Simulation summary

With GGA-PBE, we obtain for Cd2Zn2Sn3GeO12 [R3] a formation enthalpy of -1.3 eV per atom.
Calculations on Si7Ge [P-43m] with GFN1-xTB (tight binding) yield a VRH shear modulus G of 44.85 GPa, a Young's modulus E in the Hill approximation of 113.8 GPa, a mixing enthalpy (reference states: Si and Ge, both in space group Fd-3m) of -53.79 meV per atom, a Poisson's ratio (Hill) of 0.269, a HV (empirical estimate) of 6.772 GPa and a polycrystalline longitudinal sound velocity of 7.520 km s⁻¹.
With HSE, we obtain for a 2D sheet of ordered In0.5Ga0.5S0.5Se0.5 a computed largest eigenvalue gap in the neighborhood of the Fermi level of 2.308 eV and a computed ε(lowest unoccupied) − ε(highest occupied) of 2.308 eV.
Calculations on ScZnAlO4(11-20) [R3m] (film 6.4 angstroms in thickness) with GGA-PBE (remark: doubtful: it includes the strain energy of another functional's geometry) yield a surface energy σ of 1.2 J m-2.
With GGA-PBE, we obtain for the (10-10) surface of NiAs-type PtSb [P63/mmc] (7.3 Å film) an average distance from each atom to its closest neighbor of 2.732 angstrom, a slab thickness d between the centres of the outermost atoms of 5.785 angstrom and a minimum distance between any two atoms of 2.714 angstrom.
Calculations on ScZnInO4(11-20) [R3m] (film 6.8 angstroms in thickness) with GGA-PBE yield a VBM depth below vacuum of 5.2 eV.
With GGA-PBE, we obtain for a sheet of Au2WS4 [P-42m] (3 layers) an EA of 4.1 eV.
With GGA-PBE, we obtain for FeSi-type RuSi(001) (film 7.1 angstroms in thickness) an average distance from each atom to its closest neighbor of 2.425 angstrom, a slab thickness d between the centres of the outermost atoms of 5.466 angstrom and a minimum distance between any two atoms of 2.411 angstrom.
Calculations on a thin film exposing the (111) face of Rh (thickness ~11 Å, Ir replacing the outermost Rh atoms) with WC (remark: doubtful: the pseudopotential, basis or grid may have caused an error) yield a work function Φ of 2.7 eV.
Calculations on Fe2Mn [I4/mmm] with MEAM (force field) yield a volume per atom of 12 Å³/atom.
Calculations on a neutral Ga vacancy (site 1 of 3) in ordered In0.2Ga0.6Al0.2P [R3m] (simulation box of 40 atoms) with GGA-PBEsol yield a maximum local spin moment of 0.202 Bohr magnetons.
With GGA-PBEsol, we obtain for the (110) surface of BaThTe4 [C2/m] (17.1 Å film) a surface energy σ of 0.7 J m-2.
With LDA, we obtain for monoclinic InGaO3(100) [C2/m] (film 12.7 angstroms in thickness) (remark: doubtful: it includes the strain energy of another functional's geometry) a surface energy σ of 0.7 J m-2.
Calculations on a sheet of Zr2Ti2Te5Se3 with GGA-PBEsol (remark: doubtful) yield a work function Φ of 5.0 eV.
With GGA-PBEsol, we obtain for ordered Si0.5Ge0.5(001) [C2/c] (11.1 Å layer with hydrogen surface passivation) a surface formation energy with respect to the bulk and H2 molecules of 0.426 J m-2.
Calculations on ordered Ge1.5SnSi0.5N4 [Pm] with vdW-DF-C09 yield a me* of 0.22 mₑ.
Calculations on Cs2PbSnBr6 [P4/mmm] with GGA-PBEsol yield a formation enthalpy of -1.4 eV per atom.
Calculations on the (11-20) surface of Al2O3 [R-3] (4.8 Å film) with GGA-PBE yield a computed min. direct gap of 3.586 eV. In the lab, bulk Al2O3 (sapphire, R-3c) shows a band gap of 8.86 eV (perpendicular orientation).
With r2SCAN+D3(BJ), we obtain for a neutral Se vacancy (next to 3 Sn) in ordered Sn0.5Ge0.5Se2 [P-3m1] (simulation box of 24 atoms) a DOS within ~0.4 eV of EF of 0.156 states/eV per atom.
Calculations on Bi2O2Se(101) [I4/mmm] (film 11.0 angstroms in thickness) with SevenNet-0 (machine-learned potential) yield a surface energy σ of 0.4 J m-2.
With PBEsol+D3(BJ), we obtain for ordered AgBr0.25Cl0.25I0.5 [I4mm] a directionally averaged hole effective mass (harmonic mean) of 0.465 mₑ.
Calculations on ordered Zr0.5Ti0.5N(11-20) [R-3m] (film 7.8 angstroms in thickness) with r²SCAN yield a DOS within ~0.2 eV of EF of 0.469 states/eV per atom.
With MEAM (force field), we obtain for NiAl3(11-20) [R-3m] (film 4.3 angstroms in thickness) a surface energy σ of 1.1 J m-2.
Calculations on Nb3V3Ga2 [R32] with GGA-PBEsol yield a DOS within ~0.4 eV of EF of 1.398 states/eV per atom, a spin polarization around the Fermi energy of -3.29 % and a maximum local spin moment of 0.275 Bohr magnetons.
With LDA, we obtain for a thin film exposing the (0001) face of Si3N4 (thickness ~7 Å, As replacing the outermost N atoms) a VBM depth below vacuum of 5.5 eV.
Calculations on the (010) surface of NiSb2 [Pnnm] (6.4 Å film) with GGA-PBE yield a DOS within ~0.2 eV of EF of 0.899 states/eV per atom.
With GGA-PBEsol, we obtain for a neutral Ge vacancy (site 1 of 3) in ordered Si0.5Ge1.5N2O [P1] (simulation box of 30 atoms) an average outward breathing displacement of the defect's nearest neighbours of 0.059 angstrom and a maximum host-atom displacement of 0.214 angstrom.
With GGA-PBEsol, we obtain for a neutral O vacancy (site 3 of 4) in ordered Mg2Ge0.5Si0.5O4 [P3m1] (simulation box of 28 atoms) a maximum host-atom displacement of 0.216 angstrom.
With GGA-PBEsol, we obtain for the (001) surface of Co2CuAl [C2/c] (8.3 Å film) a magnetic moment of 0.6 μB per atom.
Calculations on a neutral W vacancy (site 2 of 3) in ordered W0.75Mo0.25O3 [P4] (simulation box of 32 atoms) with r²SCAN (remark: doubtful) yield a total spin moment ms of the cell of 6 Bohr magnetons.
Calculations on ordered Sn0.5Si0.5O2 [P21] with mBJ (remark: doubtful) yield a directionally averaged hole effective mass (harmonic mean) of 7.779 mₑ.
Calculations on a 2D sheet of ordered SnGePI0.5Br0.5 with HSEsol (remark: doubtful) yield a VBM depth below vacuum of 5.6 eV.